Calculated properties

Within PBEsol, rock-salt LaSb in Fm-3m is found to have a compression modulus of 58 GPa. When LaSb (Fm-3m) is measured, the bulk modulus is 71.5 GPa.
Within PET-MAD-S 1.6 (machine-learned potential), Li2In2Se3Te in C2, No. 5 is found to have a compression modulus of 31 GPa.
Within HSE06, BaSrSbF in P4/nmm is found to have a calculated direct band gap of 1.556 eV.
Mg4HgS5 in R3m, No. 160 was studied in PBEsol, where its compression modulus equals 58 GPa.
Within PET-MAD-S 1.6 (machine-learned potential), Hg4SSe2Te in P2/m, No. 10 is found to have an enthalpy of formation of -0.07 eV per atom.
Within PBEsol+DMFT, Ca2CuO4 in I4/mmm, No. 139 (cell parameters taken from Sr2CuO4) is found to have a largest paramagnetic-state d-shell local moment at long times of 0.042 μ_B, a maximum short-time (τ = 0) d-shell moment of 0.919 μ_B and a m*/m_band of 1.091.
Na3In2GaO6 in C2/m, No. 12 was studied in HSE06+BSE, where its BSE refractive index at 589 nm equals 2.018.
MoPd3 in R-3m, No. 166 ([1-100]–[11-20] shear strain: +2.25%) was studied in SevenNet-l3i5 (machine-learned potential), where its strain energy equals 1.458 meV per atom and its τ_shear equals 1.352 GPa.